Computed values

[DFT (r2SCAN)] Co4Ni15Zn (P4/mmm): volume per atom = 10.7 Å³/atom
[DFT (r2SCAN)] Y3ZnAl2 (P4/mmm): mean Bader charge on yttrium atoms = 1.39 e, mean Bader charge on zinc atoms = -1.35 e, mean Bader charge on aluminum atoms = -1.42 e
[DFT (r2SCAN)] Ti2CrMnIr2Al2 (P-4m2): Ir 5d electron count per atom (filled states) = 8.0, barycentre of the filled part of the Ir 5d band referenced to the valence band edge Ev = -3.84 eV, Al 3p electron count per atom (filled states) = 2.5, barycentre of the filled part of the Al 3p band referenced to the valence band edge Ev = -3.84 eV
[r2SCAN+U+rVV10] Na3MnBr6 (C2/c): effective mass of electrons = 3.20 mₑ
[r2SCAN+rVV10] ZnN2F2 (P-3m1): electron DOS effective mass = 0.95 mₑ, Nc at room temperature = 2.3e+19 per cm³, gap to the next-higher conduction band = 2.35 eV, effective mass (holes) = 6.2 mₑ, mh* (DOS) = 16 mₑ, effective density of states in the valence band at room temperature = 1.6e+21 per cm³
[r2SCAN+U] Mg3FeCr8O16 (P1): E above hull = 0.0 meV/atom, calculated density = 4.55 g/cc
[DFT (r2SCAN)] Tl2ScNb6Cl18 (R-3): electric field gradient (EFG) Vzz at niobium nuclei = -5.74 ×10²¹ V/m², EFG asymmetry (Nb) = 0.44, magnitude of CQ(Nb) = 44.4 MHz, frequency of the uppermost Nb NQR line = 7.28 MHz
[DFT (r2SCAN)] Ca4N4Se (Pnma): volume per atom = 17.3 Å³/atom
[r2SCAN+rVV10] Cd5ZnBr12 (C2/m): calculated electronic band gap = 3.48 eV
[DFT (r2SCAN)] KBaGdWO6 (F-43m), 155Gd Mössbauer spectrum: δ(Gd) relative to the SmPd3 source = 0.47 mm/s, e²qQ for Gd = 0.00 mm/s
[DFT (r2SCAN)] IrAl3 (P63/mmc): CIE 1976 lightness = 68, CIE a* = 0.00, b* (CIELAB color) = 0.00, chroma C* = 0.00
[DFT (r2SCAN)] SrLa2O4 (Fd-3m): La 5d electron count per atom (filled states) = 1.2, barycentre of the filled part of the La 5d band referenced to the valence band edge Ev = -1.38 eV, La 4f electron count per atom (filled states) = 0.2, barycentre of the filled part of the La 4f band referenced to the valence band edge Ev = -0.56 eV, O 2p electron count per atom (filled states) = 4.9, barycentre of the filled part of the O 2p band referenced to the valence band edge Ev = -0.91 eV
[DFT (r2SCAN)] K2Ni3Se4 (Fddd): band gap pressure coefficient = -19.2 meV/GPa, calculated volumetric deformation potential of the energy gap = 0.43 eV, calculated dE_g^dir/d ln V = 0.43 eV, bulk modulus of elasticity = 22.5 GPa
[r2SCAN+rVV10] C24H12Cl4N4O2S8 (P-1): mean Bader charge on carbon atoms = 0.15 e, mean Bader charge on hydrogen atoms = 0.21 e, mean Bader charge on oxygen atoms = -1.22 e, mean Bader charge on nitrogen atoms = -1.30 e, mean Bader charge on sulfur atoms = 0.31 e, mean Bader charge on chlorine atoms = -0.23 e
[r2SCAN+U] BaMn(SO4)2 (C2/m): mean Bader charge on barium atoms = 1.73 e, mean Bader charge on manganese atoms = 1.66 e, mean Bader charge on sulfur atoms = 4.09 e, mean Bader charge on oxygen atoms = -1.45 e
[DFT (r2SCAN)] KAgBeF5 (C2/c): avg. spin mag. moment per Ag (own + induced) = 1 Bohr magnetons